First-principles data

Within r²SCAN+rVV10, tetrakis(dimethylamido)zirconium adsorbed on a full inhibitor layer of aniline (bound by aniline → C6H6N* + ½ H2; 2.0 per nm²), less one molecule per cell, on bare (110) face of tungsten (1.48 nm² periodic slab model) is found to have a closest Zr···W contact, Zr of the molecule to W of the surface of 3.09 Å, a closest N···W contact, N of the molecule to W of the surface of 2.19 Å, a height of the precursor Zr atom above the topmost heavy atom of the undisturbed layer of 0.4 Å and a Bader charge of the adsorbate of -0.22 e.